Calculated properties

formula & symmetry & method & result \\
\hline
CN2TiW2 & Amm2 & r2SCAN & formation enthalpy -0.62 eV/atom \\
AuRbS2Se & C2/c & PBEsol & theoretical Eg (direct) 1.471 eV \\